{"formula": "Na2AgSn", "sg": "No. 194", "xc": "PBE+D3(BJ)", "average volume per atom [Å^3/atom]": 25.3}
{"formula": "ordered GaTe0.5Se0.5", "sg": "No. 187", "case": "ordering with P-6m2 symmetry, 5% of pairs unlike", "xc": "PBE+D3(BJ)", "average volume per atom [Å^3/atom]": 27.2}